DFT results

When TaSnSe4 in P2/m, no. 10 is calculated with rVV10 (remark: doubtful: the cell's symmetry or starting geometry may have kept it from a lower structure), the mean density of states in a window of roughly ±0.2 eV centred on E_F is 0.426 states/eV per atom. When a (0001) film of NbSi2 (about 13 Å thick, with Hf for the outermost Nb) is calculated with vdW-DF2, the mean density of states in a window of roughly ±0.2 eV centred on E_F is 0.572 states/eV per atom. When the (010) surface of TiMo in Cmmm (9.3 Å film) is calculated with DFT (LDA), the mean density of states in a window of roughly ±0.2 eV centred on E_F is 1.067 states/eV per atom. We ran DFT-PBE on the (100) surface of IrO2 in P42/mnm (11.4 Å film) and found that its mean density of states in a window of roughly ±0.2 eV centred on E_F is 0.831 states/eV per atom. When the (11-20) surface plane of NiCu2Al in R-3m, no. 166 (film 7.8 angstroms in thickness) is calculated with DFT (r2SCAN), the mean density of states in a window of roughly ±0.2 eV centred on E_F is 0.580 states/eV per atom. When the (110) surface plane of TaNbWC3 in I4mm, no. 107 (film 6.6 angstroms in thickness) is calculated with MS2, the mean density of states in a window of roughly ±0.2 eV centred on E_F is 0.459 states/eV per atom. We ran DFT (r2SCAN) on the (010) surface plane of ZrTiNiSi3 in Amm2, no. 38 (film 5.6 angstroms in thickness) and found that its mean density of states in a window of roughly ±0.2 eV centred on E_F is 0.928 states/eV per atom. When TiTaSi4 in F222, no. 22 is calculated with DFT (r2SCAN), the mean density of states in a window of roughly ±0.2 eV centred on E_F is 0.239 states/eV per atom. We ran DFT (r2SCAN) on a two-dimensional (2D) nanosheet of MoReSe4 in Cm, no. 8 (1L) and found that its mean density of states in a window of roughly ±0.2 eV centred on E_F is 0.408 states/eV per atom. We ran DFT-PBE on the (0001) surface plane of hcp Pb in P63/mmc, no. 194 (film 8.7 angstroms in thickness) and found that its mean density of states in a window of roughly ±0.2 eV centred on E_F is 0.899 states/eV per atom. When the (10-10) surface plane of Pt2Al3 in P-3m1, no. 164 (film 3.7 angstroms in thickness) is calculated with DFT-PBEsol, the mean density of states in a window of roughly ±0.2 eV centred on E_F is 0.548 states/eV per atom. We ran DFT-PBEsol on the (110) surface plane of CoNiSi2 in Pmc21, no. 26 (film 8.2 angstroms in thickness) and found that its mean density of states in a window of roughly ±0.2 eV centred on E_F is 0.417 states/eV per atom. When AlIn in P4/mmm is calculated with DFT-PBE, the mean density of states in a window of roughly ±0.2 eV centred on E_F is 0.432 states/eV per atom and the Fermi velocity averaged over the Fermi surface is 14.47 10⁵ m/s. When the (111) surface plane of bcc Fe (film 6.4 angstroms in thickness) is calculated with optB88-vdW, the mean density of states in a window of roughly ±0.2 eV centred on E_F is 1.184 states/eV per atom, the near-E_F spin polarization is 14.50 % and the maximum site-projected spin moment is 2.907 Bohr magnetons. We ran DFT (r2SCAN) on RhCo in R-3m, no. 166 and found that its mean density of states in a window of roughly ±0.2 eV centred on E_F is 1.183 states/eV per atom, its Fermi velocity averaged over the Fermi surface is 3.521 10⁵ m/s, its near-E_F spin polarization is -23.89 % and its maximum site-projected spin moment is 2.055 Bohr magnetons. When a (0001) film of La (about 12 Å thick) is calculated with DFT-PBEsol, the mean density of states in a window of roughly ±0.2 eV centred on E_F is 1.929 states/eV per atom. We ran DFT (r2SCAN) on the (110) surface of TiAu4 in I4/m (4.6 Å film) and found that its mean density of states in a window of roughly ±0.2 eV centred on E_F is 0.776 states/eV per atom. When MoPt2-type VNi2 is calculated with DFT-PBE, the mean density of states in a window of roughly ±0.2 eV centred on E_F is 0.848 states/eV per atom and the Fermi velocity averaged over the Fermi surface is 3.510 10⁵ m/s. We ran DFT-PBE on the (010) surface plane of NiAgCu2 in P21/m, no. 11 (film 4.0 angstroms in thickness) (remark: doubtful) and found that its mean density of states in a window of roughly ±0.2 eV centred on E_F is 0.694 states/eV per atom. We ran DFT-PBE on the (010) surface plane of HfV3 in Cmmm, no. 65 (film 9.2 angstroms in thickness) and found that its mean density of states in a window of roughly ±0.2 eV centred on E_F is 1.591 states/eV per atom. When the (10-10) surface plane of HfTa2O6 in P-3m1, no. 164 (film 12.6 angstroms in thickness) is calculated with DFT (r2SCAN), the mean density of states in a window of roughly ±0.2 eV centred on E_F is 0.355 states/eV per atom. When the (001) surface of orthorhombic PtSi in Pnma (11.8 Å film) is calculated with rev-vdW-DF2, the mean density of states in a window of roughly ±0.2 eV centred on E_F is 0.297 states/eV per atom. When the (110) surface plane of MgLiSn in F-43m, no. 216 (film 6.7 angstroms in thickness) is calculated with DFT-PBEsol, the mean density of states in a window of roughly ±0.2 eV centred on E_F is 0.654 states/eV per atom. We ran DFT-PBEsol on the (10-10) surface plane of Au2CuSn3 in P-3m1, no. 164 (film 7.4 angstroms in thickness) and found that its mean density of states in a window of roughly ±0.2 eV centred on E_F is 0.557 states/eV per atom. We ran DFT-PBEsol on the (0001) surface plane of BaPb3 in R-3m, no. 166 (film 5.7 angstroms in thickness) and found that its mean density of states in a window of roughly ±0.2 eV centred on E_F is 0.461 states/eV per atom. We ran DFT-PBE on a (10-10) slab of MoC (roughly 8 angstroms thick) and found that its mean density of states in a window of roughly ±0.2 eV centred on E_F is 0.416 states/eV per atom. When the (001) surface plane of WPt in Pmma, no. 51 (film 5.0 angstroms in thickness) is calculated with rev-vdW-DF2, the mean density of states in a window of roughly ±0.2 eV centred on E_F is 0.781 states/eV per atom. When the (010) surface plane of Ru2PAs in Pmc21, no. 26 (film 19.4 angstroms in thickness) is calculated with vdW-DF-cx, the mean density of states in a window of roughly ±0.2 eV centred on E_F is 0.533 states/eV per atom. We ran WC on the (001) surface plane of FeS in Pnma, no. 62 (film 11.1 angstroms in thickness) (remark: doubtful) and found that its mean density of states in a window of roughly ±0.2 eV centred on E_F is 0.798 states/eV per atom. We ran DFT (LDA) on a (001) slab of Fe3Ni2 (~13 Å thick ({100} of the parent tetragonal lattice)) and found that its mean density of states in a window of roughly ±0.2 eV centred on E_F is 1.152 states/eV per atom, its near-E_F spin polarization is -26.86 % and its maximum site-projected spin moment is 2.442 Bohr magnetons. We ran DFT-PBE on the (100) surface plane of CuSeS in Pca21, no. 29 (film 9.0 angstroms in thickness) and found that its mean density of states in a window of roughly ±0.2 eV centred on E_F is 0.677 states/eV per atom. We ran revPBE on the (001) surface plane of TiGeSi in C2/c, no. 15 (film 10.8 angstroms in thickness) and found that its mean density of states in a window of roughly ±0.2 eV centred on E_F is 0.629 states/eV per atom.